Simulation summary

r2SCAN meta-GGA gives a complex of the hydrogen interstitial and a substitutional boron impurity at the carbon site in 4H-carborundum (4H polytype, 0 charge state, C site with 4 Si neighbors at 1.89 Å) (remark: such values missed their lab check; the frozen core may make Si's shifts 10 to 20% too large) an initial-state Si 2p core-level binding-energy shift relative to the perfect crystal, averaged over 2 atoms 1.8 Å from the defect center of 0.07 eV, an initial-state Si 2p core-level binding-energy shift relative to the perfect crystal, averaged over 2 atoms 2.3 Å from the defect center of -0.41 eV, an initial-state Si 2p core-level binding-energy shift relative to the perfect crystal, averaged over 2 atoms 3.1 Å from the defect center of 0.10 eV and a Si 2p binding energy shift relative to defect-free bulk in the initial-state approximation (single atom 4.9 Å from the defect centre) of -0.07 eV.

DD-RSH-CAM gives a substitutional nickel impurity at the zirconium site in t-zirconium(IV) oxide (remark: less sure for a partly filled d or f shell; an unsure finite-size correction; this method missed its lab check) a (+6/+5) charge transition level above the VBM of 1.03 eV and a (+6/+5) charge transition level below the CBM of 5.63 eV.

r2SCAN meta-GGA gives an As dangling bond (backed by two Ga) with added H near the interface of Al2O3 on As-terminated GaAs(001) (in the GaAs, 0.7 Å away from interface 1 with Al2O3, top (001) face, arsenic termination) (remark: one site in one model; a lower structure may be missing; not checked against measurements) a final-minus-initial energy of the passivation reaction, exchanging atoms with molecular H2, at EF = Ev + Eg/2 of GaAs of -0.23 eV.

optB88-vdW//rev-vdW-DF2 gives the reaction Me-amd* → CH3NC(CH2)NCH3* + H* on Si-terminated NiSi2(111) (Me-amd: N,N'-dimethylacetamidinate) (remark: not checked against measurements) an energy of reaction with all species adsorbed separately of 0.19 eV.

CCSD(T)//ωB97X-D3(BJ) predicts that the gas-phase dissociative ionization e⁻ + WSCl4 → WSCl3⁺ + Cl + 2 e⁻ (remark: not checked against measurements; some of this molecule's thresholds have a large triples correction) has a thermochemical threshold at 0 K of 10.55 eV.

PBE0-D3(BJ)//ωB97X-D3(BJ) predicts that the gas-phase dissociative ionization e⁻ + BHMe → BMe + H⁺ + 2 e⁻ (remark: not checked against measurements) has a thermochemical threshold at 0 K of 16.95 eV.

rev-vdW-DF2 predicts that CH2CC(ads) on Mo(111) (remark: this method missed its lab check) has a formation energy with CH4(g) and H2(g) as reference states of 2.07 eV.

r2SCAN meta-GGA gives an O atom (neighbours Ga at 1.78 Å (which has 4 O), Ga at 1.95 Å (5 O), Ga at 1.96 Å (5 O)) in a-InGaZnO4 model prepared by cooling at 270 K/ps (sample 7, generated by quenching, no defect introduced) (remark: not checked against measurements; a learned potential made the glass) a ΔEB(O 1s, initial state) with respect to the pristine-film O average of -0.42 eV.

transition-state theory on r²SCAN+rVV10 gives bis(ethylcyclopentadienyl)ruthenium adsorbed on a full inhibitor layer of aniline (bound by aniline → C6H6N* + ½ H2; 4.5 per nm²), less one molecule per cell, on clean TiN(100) surface (10 Pa gas pressure, 1.78 nm² cell) (remark: not checked against measurements; its electronic state is in doubt; with estimated vibrations) a common logarithm of the fraction of sites occupied by the intact molecule at equilibrium at 250 °C, disregarding reactions of -7.0.

LAK on r²SCAN geometries predicts that an O atom (bonded to 1 Ga and 2 Zn at 1.83 to 1.93 Å) in amorphous 1:1:2 indium-gallium-zinc oxide (sample 4, generated by quenching, no defect introduced) (remark: such values missed their lab check; a learned potential made the glass) has a C_Q(¹⁷O) of 4.82 MHz.

r2SCAN meta-GGA gives polar orthorhombic (Pca21) HfO2 with Mg on 3.12% of the cation sites and compensating vacancies on 1.56% of the O sites ((111) film at -3% biaxial strain, one quasi-random Hf31MgO63 cell, single domain, axis 1 the long one and 3 along the polarization as counted from fluorite) (remark: not checked against measurements) a C44 of 93 GPa, a C55 of 95 GPa and a C66 of 134 GPa.

r2SCAN meta-GGA gives an O atom (bonded to 3 Ga; 3.69 Å from the defect) at interstitial H (charge -1; as a hydroxyl; nearest metals Ga at 2.5 Å, In at 2.6 Å, Ga at 2.7 Å, Ga at 3.0 Å and Ga at 3.1 Å) in amorphous In-Ga oxide (In:Ga = 1:5) (remark: not checked against measurements; a learned potential made the glass; metals trap two of the electrons, and in HSE06 such forms are almost never as stable as charge +1; without the cell's charged background, about 0.2 eV higher per unit of positive charge; with the core hole its sign may differ) a ΔEB(O 1s, initial state) with respect to the pristine-film O average of -0.36 eV and an initial-state O 1s core-level binding energy shift relative to the same atom in the defect-free structure of -0.05 eV.

r²SCAN+rVV10 predicts that single cadmium adatom on suspended monolayer SnS2 (1T polytype) without defects (remark: this method missed its lab check) has an E_ads at the most favorable site, referenced to the isolated atom, positive for binding of 1.35 eV, a relative energy of the permeation transition state (reference: isolated atom) of 2.03 eV, a formation energy at the most stable site, referenced to bulk Cd of -0.02 eV and a saddle-point energy for Cd permeation through the sheet, relative to bulk Cd of 3.36 eV.

PBEsol ΔSCF on r²SCAN+rVV10 geometries gives a Cl atom (bonded to Ga; one of 3 alike) of intact adsorbed GaCl3 on amorphous SiO2 with 4.1 OH per nm² (coverage 0.69 per nm²) (remark: its lab check passed, but had no case like this; one small patch, and a learned potential made the glass; the surface is metastable, as it has a lower form) a binding energy Eb of the chlorine 2p3/2 level with respect to the vacuum level of the surface without adsorbates (calibrated to one measured line) of 204.67 eV.

DLPNO-CCSD(T)/CBS//B3LYP-D4 plus ωB97M-V/SMD solvation gives the wet-etch step in which aqueous NH2O⁻ breaks the Si-H bond of the silicon model cluster SiH(SiH3)2-H (3 additional explicit H₂O, etchant at 1 mol L⁻¹, associative reaction path) (remark: this method missed its lab check; the change with temperature is unreliable) a log10 of the Eyring rate constant per bond (s⁻¹) at 80 °C and 1 M etchant of -0.8.

DFT (PBEsol) gives beryllium- and germanium-codoped wurtzite AlN, with 4.17% and 4.17% of cation sites occupied, respectively (zero pressure, one Al44Be2Ge2N48 SQS) (remark: the same calculation in r2SCAN+rVV10 missed its lab check) a thickness-mode electromechanical coupling coefficient kt² of 6.9 %.

PW6B95-D3(BJ)//ωB97X-D3(BJ) predicts that an intermediate of the gas-phase silylation Rh(CH2CHCH2)(CO)2 + Si2H6 → Rh(SiH3)(CO)2 + SiH3CH2CHCH2 (singlet, whose only reacting bonds are the old Rh-C and the new Rh-Si) (remark: not checked against measurements) has a H(298 K) − ΣH(free reactants, 298 K) of -53.5 kJ mol⁻¹.

r2SCAN meta-GGA gives an added Rh atom in a-Ru70Ta30 (seeded in the largest open-volume sites and relaxed, site-averaged) (remark: a learned potential made the glass) an electrons lost by Rh at its resting site (Bader analysis) of -0.78 e, a Bader volume of Rh at rest of 16.1 Å3, a magnetic moment of Rh at rest of 0.0 μ_B and a separation of the rhodium atom from its closest neighbor in the relaxed state of 2.49 Å.

LAK + Boltzmann transport with a constant relaxation time gives C14 MoBe2 (cell and coordinates from the r²SCAN meta-GGA) (remark: the same calculation in r2SCAN missed its lab check on Hall coefficients for a constant mean free path; the mean Hall coefficient's sign depends on the scattering that is assumed) a normal Hall coefficient at 295 K (low field along a, negative for n-type conduction) of -4.82 ×10⁻¹⁰ m³/C, an ordinary Hall resistivity per unit field ρH/B at 295 K for weak B along c (negative for electron-like conduction) of 2.52 ×10⁻¹⁰ m³/C and a 295 K ordinary Hall coeff. (low field, avg. over directions, − for electrons, + for holes) of -2.37 ×10⁻¹⁰ m³/C.

RPBE//rev-vdW-DF2 gives CH3NC(CH3)NCH2 adsorbed on Ru/Si-terminated CsCl-type RuSi(110) (remark: the same calculation in rev-vdW-DF2 missed its lab check on binding energies) a harmonic free energy of adsorption at 10 Pa and 200 °C of 0.55 eV, a harmonic free energy of adsorption at 10 Pa and 300 °C of 0.86 eV and a harmonic free energy of adsorption at 10 Pa and 400 °C of 1.16 eV.

transition-state theory on rev-vdW-DF2//r²SCAN+rVV10 predicts that the etch step (*Ge)SiF3 → *GeF + SiF2(g) (SiF2 leaving; once the site has reacted with 2 F2; Ge in place of three of the site's Si neighbours) on (2×1)-reconstructed Si(100) carrying one F on every dimer atom (1.18 nm² supercell) (remark: r2SCAN+rVV10 missed its lab check on barriers; a higher saddle may lie on the way; the products lie above the transition state; the saddle may be that of another motion) has a log10 k for crossing the barrier at 25 °C (k in s⁻¹) of -25.7, a log10 k for crossing the barrier at 250 °C (k in s⁻¹) of -8.4 and a log10 k for crossing the barrier at 600 °C (k in s⁻¹) of 0.8.

ωB97M-V//ωB97X-D3(BJ) predicts that the gas-phase dissociative ionization e⁻ + Zn(tBu)2 → Zn(tBu) + tBu⁺ + 2 e⁻ (remark: not checked against measurements) has a thermochemical threshold at 0 K of 8.99 eV.

r2SCAN meta-GGA gives an extra H atom in amorphous TiSi (in one cell, at the most stable site, with nearby atoms Ti 1.86, Ti 1.89, Ti 1.92, Ti 1.93 Å away) (remark: a learned potential made the glass) a H vibrational frequency (frozen host, lowest of three modes) of 1109 cm-1, a frozen-host H vibrational frequency ν2 (second of three in ascending order) of 1232 cm-1 and a vibrational frequency ν_max of H (highest of 3 modes, fixed host) of 1343 cm-1.

DD-RSH-CAM gives the oxygen interstitial in zinc blende gallium monophosphide (remark: a further charge may be stable; a charge may not be stable; a lower state may be missing; this method missed its lab check) a highest stable charge q of 0.00 e and a lowest charge state that is stable of -2 e.